Simulation summary

Ge4Se7O (P1); MACE-MPA-0 (machine-learned potential); Hill-averaged shear modulus GH: 11.31 GPa; E_VRH: 27.54 GPa; largest normal-mode wavenumber at the simulation cell's Brillouin-zone center: 646.4 cm-1; mixing energy relative to GeO₂ and GeSe₂ in the P41212 structure: 39.16 meV atom⁻¹; VRH Poisson's ratio: 0.217; longitudinal wave speed cL in a polycrystal: 2.681 km s⁻¹
In₄Al₄N₂As₃P₃ (Cm, monoclinic); PET-MAD-S 1.6 (machine-learned potential); Hill-averaged shear modulus GH: 37.35 GPa; E_VRH: 96.46 GPa; largest normal-mode wavenumber at the simulation cell's Brillouin-zone center: 571.6 cm-1; mixing energy relative to In₂Al₂NAs₃ and In₂Al₂NP₃ in the Amm2 structure: 6.788 meV atom⁻¹; VRH Poisson's ratio: 0.291; estimated Vickers hardness (empirical correlation): 5.639 GPa